Simulation summary

* La3Ti2N3O4 [I-4m2], pressurized to 12 GPa: DFT-PBEsol hole mass (harmonic mean over directions) 0.552 m_e
* NbNiGe2Si2 [F222], on the lattice of HfNiGe2Si2: DFT-PBE mean distance to the nearest neighbour 2.682 Å, mean distance from the Nb site to its 10 nearest neighbours 2.764 Å
* ordered Sn0.5Si0.5Se2 [C2]: DFT-r2SCAN hole mass (harmonic mean over directions) 1.041 m_e
* WSeTe [P6_3mc]: rev-vdW-DF2 density 9.450 g/cm³, mean distance to the nearest neighbour 2.616 Å, lattice constant a 3.418 Å, lattice constant c 13.56 Å, mean distance from the W site to its 6 nearest neighbours 2.644 Å